Simulation summary

At the DFT-LDA level, Al4 Br4 S2 Se1 Te1 (space group P1) (remark: doubtful: it includes the strain energy of another functional's geometry) shows an energy of mixing from Al2SeSBr2 and Al2TeSBr2 in the P-1 structure of 3.996 meV/atom.